r2SCAN + T-matrix run on 4H-silicon carbide, O_{C}, 4H phase, O displaced from the C h site on relaxation, charge-neutral defect (remark: not checked against measurements; rough, as a distortion around the defect is nearly unstable) finished: resonance frequency for phonon scattering = 2.8 THz